DFT results

formula & space group & functional & result \\
\hline
PtPd$_{2}$LaP & P4/nmm & r²SCAN & C11 193 GPa; C12 89.3 GPa; C13 117 GPa; C33 219 GPa; C44 52.9 GPa; C66 50.2 GPa \\
Au$_{6}$Pd$_{3}$Mn$_{2}$ & C2/m & r²SCAN & C46 1.1 GPa \\
ErMoB4 & Pbam & r²SCAN & C11 500 GPa; C12 93.0 GPa; C13 102 GPa; C22 495 GPa; C23 112 GPa; C33 432 GPa \\
AlSr$_{4}$Ge$_{3}$ & Pmm2 & r²SCAN & C44 26.4 GPa; C55 27.7 GPa; C66 40.0 GPa \\
IrMgGe & Pnma & r²SCAN & C11 208 GPa; C12 66.7 GPa; C13 105 GPa; C22 243 GPa; C23 137 GPa; C33 255 GPa \\
Cu$_{2}$ScSi & Cmcm & r²SCAN & C11 212 GPa; C12 73.6 GPa; C13 116 GPa; C22 242 GPa; C23 66.7 GPa; C33 183 GPa \\
Ru$_{2}$SrGe$_{2}$B & P4/mmm & r²SCAN & C11 330 GPa; C12 97.7 GPa; C13 49.5 GPa; C33 178 GPa; C44 69.0 GPa; C66 115 GPa \\
vanadinite (V$_{3}$Pb$_{5}$O$_{12}$Cl) & - & r²SCAN & C11 71.0 GPa; C12 22.9 GPa; C13 42.9 GPa; C33 103 GPa; C44 25.0 GPa \\
La5Ir3Ga2 & I213 & r²SCAN & C11 114 GPa; C12 60.6 GPa; C44 18.8 GPa \\
Pd$_{2}$Ni$_{3}$Ta & Cmmm & r²SCAN & C11 304 GPa; C12 172 GPa; C13 180 GPa; C22 307 GPa; C23 175 GPa; C33 279 GPa \\
Mg15In4Al & P4/mmm & r²SCAN & C11 72.7 GPa; C12 32.2 GPa; C13 31.5 GPa; C33 73.6 GPa; C44 26.5 GPa; C66 25.9 GPa \\
C$_{16}$H$_{26}$B$_{2}$N$_{2}$O$_{8}$ & P1 & r2SCAN+rVV10 & C44 7.3 GPa; C55 22.9 GPa; C66 5.1 GPa; C14 -4.9 GPa; C15 -7.0 GPa; C16 0.9 GPa \\
α-BaZr(PO4)2 & C2/m & r²SCAN & C44 44.9 GPa; C55 30.3 GPa; C66 40.6 GPa; C15 -13.2 GPa; C25 -17.4 GPa; C35 -5.8 GPa \\
Te$_{4}$O$_{9}$ & R$\bar{3}$ & r2SCAN+rVV10 & C11 148 GPa; C12 61.3 GPa; C13 19.8 GPa; C33 54.4 GPa; C44 22.6 GPa; C14 -4.7 GPa \\
Ti$_{3}$MgSr$_{4}$O$_{12}$ & Im$\bar{3}$m & r²SCAN & C11 291 GPa; C12 88.0 GPa; C44 78.8 GPa \\
Sr4LaO(BO3)3 & Cm & r²SCAN & C44 20.6 GPa; C55 36.3 GPa; C66 42.0 GPa; C15 1.7 GPa; C25 1.5 GPa; C35 4.6 GPa \\